DFT results

r2SCAN gives Hf2NiAl3 (space group R-3m) an enthalpy of formation of -0.59 eV/atom.